DFT results

Crystal; Space group; System; Theory; Remark; Result
orthorhombic Bi2Li; Pnnm; -; DFT-r2SCAN; -; "ratio of the second-greatest to the greatest of the three principal plasma energies 0.46; share of sunlight that a flat surface absorbs 39 %; transmittance of daylight through a film 10 nm thick 39 %; plasmonic quality −ε1/ε2 at 633 nm 0.75; reflectance at 633 nm 54 %; contrast of the reflectance between polarisations at 633 nm 60 points"
orthorhombic NaCdPO4 (sodium cadmium phosphate); Pnma; -; r2SCAN+rVV10; -; theoretical band gap 3.7 eV
orthorhombic BeB2C2; Pbcn; -; DFT-r2SCAN; -; theoretical band gap 1.5 eV
cubic Al7Mg; Fm-3m; -; DFT-r2SCAN; -; "shear modulus 47 GPa; Young's modulus 118 GPa"
MgAgSb; P-43m; -; DFT-r2SCAN; -; formation energy -0.3 eV/atom
cubic SnZnRuZr; F-43m; -; r2SCAN+rVV10; -; net magnetic moment 0.0 μB/atom
pyrochlore Sc2Si2O7; Fd-3m; (110) surface; DFT-r2SCAN; may be polar; surface energy 1.9 J/m2
Li2Au; Fm-3m; -; DFT-PBEsol; -; "density 6.26 g/cm³; energy above competing phases 191 meV/atom; states at Fermi level 0.53 per eV per atom"
Cu3Mo3AsS3; R-3; -; DFT-r2SCAN; -; formation energy -0.4 eV/atom
Fe2Pd; Immm; (101) surface; DFT-r2SCAN; -; work function 4.1 eV
orthorhombic ordered K0.5Na0.5AlSb4; Pmn21; temperature: 600, bands: hse06, carriers: electrons, doping: 19; r2SCAN's bands fitted to HSE06's (with spin-orbit coupling); -; band gap of the bands used, in HSE06 with spin-orbit coupling 0.65 eV
monoclinic Hf2Sc4Si6O19N2; C2/m; -; DFT-r2SCAN; -; theoretical band gap 3.0 eV
rhombohedral TlNaO2; R-3m; -; DFT-r2SCAN; -; "density 8.02 g/cm³; energy above competing phases -151 meV/atom; cohesive energy 3.42 eV/atom"
Mn8InSn3S16; Pmmm; -; DFT-r2SCAN; -; volume 20 Å³/atom
orthorhombic Nb2MgO4; Pnnm; -; HSE06, of the electrons alone, at long wavelengths; -; "birefringence 1.370; refractive index 2.843"
orthorhombic ordered Ge0.5Si0.5O2; Cmmm; temperature: 300, grain: 20; Boltzmann equation in r2SCAN; -; "mean lattice thermal conductivity at 300 K by the Boltzmann equation in r2SCAN 53.98 W/(m K); lattice thermal conductivity in its worst direction at 300 K by the Boltzmann equation in r2SCAN 42.76 W/(m K); ratio of the best direction's lattice thermal conductivity to the worst's at 300 K by the Boltzmann equation in r2SCAN 1.64; mean width of the phonons, as a share of their frequency, at 300 K by the Boltzmann equation in r2SCAN 0.70 %; share of the lattice thermal conductivity that is tunnelling between modes at 300 K by the Boltzmann equation in r2SCAN 1.00 %; mean lattice thermal conductivity in r2SCAN at 300 K in grains of 20 nm 15.1 W/(m K)"